Calculated properties

compound, case, theory, remark, result
the reaction SiH2I2* → SiH2I* + I* on Si-terminated CoSi2(111) precovered with 1.8 PF3 per nm², 1.12 nm² cell, harmonic transition-state theory on RPBE//rev-vdW-DF2, "the reactant is unbound in this method, so this means little", log10 of the forward rate constant in s⁻¹ (200 °C) 5.8; log10 of the forward rate constant in s⁻¹ (300 °C) 6.9; log10 of the forward rate constant in s⁻¹ (400 °C) 7.7
the reaction NH3* → NH2* + H* on Ru(0001) precovered with 1.3 cod per nm², "1.59 nm² cell, cod: 1,5-cyclooctadiene", harmonic transition-state theory on rev-vdW-DF2, this method missed its lab check on clean surfaces' barriers, "log10 of the forward rate constant in s⁻¹ (200 °C) 2.3; log10 of the forward rate constant in s⁻¹ (300 °C) 4.2; log10 of the forward rate constant in s⁻¹ (400 °C) 5.5; log10 of the backward rate constant in s⁻¹ (300 °C, per site at unit coverages) 1.7"
reaction HfH(NH2)CpCl* → HfH(NH2)(Cp)* + Cl* on Hf/N-terminated HfN(100), -, harmonic transition-state theory on RPBE//rev-vdW-DF2, -, "log10 of the forward rate constant in s⁻¹ (200 °C) 9.0; log10 of the forward rate constant in s⁻¹ (300 °C) 9.6; log10 of the forward rate constant in s⁻¹ (400 °C) 10.1; log10 of the backward rate constant in s⁻¹ (300 °C, per site at unit coverages) 8.7"
reaction Cu(hfac)(cod)* → Cu(cyclo[CH2CH2CHCHCH2CHCHCH])(hfac)* + H* on Al/Cu-terminated θ-CuAl2(101), "cod: 1,5-cyclooctadiene, hfac: hexafluoroacetylacetonate", harmonic transition-state theory on optB88-vdW//rev-vdW-DF2, the same calculation in rev-vdW-DF2 missed its lab check on barriers; it probably has a faster way to split; further bonds break past the saddle, log10 of the forward rate constant in s⁻¹ (200 °C) 1.6; log10 of the forward rate constant in s⁻¹ (300 °C) 3.6; log10 of the forward rate constant in s⁻¹ (400 °C) 5.0; log10 of the reaction probability per collision from the gas (300 °C) 0.0